Ir(hfac)(CO)$_{2}$* → Ir(hfac)(CO)* + CO* on Ir(111) + 15.5 Zn/nm², 1.61 nm² cell, hfac: hexafluoroacetylacetonate by rev-vdW-DF2 → transition-state Ir–C bond length for the bond being broken 2.87 Å, abs(ν$_{imag}$) at the TS, rigid slab 85 cm⁻¹, Bader charge on the adsorbate in the transition state (net) -1.75 e, zero-point energy correction to the forward activation energy -0.05 eV